When AlBAs2 [P-4m2] (-0.75% biaxial strain in the (001) plane) is calculated with optB88-vdW, the strain-induced change in total energy is 1.104 meV atom⁻¹ and the average in-plane stress (tensile positive) is -1.280 GPa.

We ran r2SCAN on ordered Sr0.8Ca0.2O [I4/m] and found that its volume per atom is 16.5 Å^3/atom.

We ran PBEsol on Cd1 Ge1 O4 Pb1 [Pmc21] (biaxially strained by -0.8% in the (100) plane) (remark: without LO-TO splitting) and found that its highest-frequency Γ mode without LO–TO splitting is 503 1/cm.

When NbCoNiAl [F-43m] (+1% uniaxial strain along [111]) is calculated with PBEsol, the volume per atom is 12.9 Å^3/atom.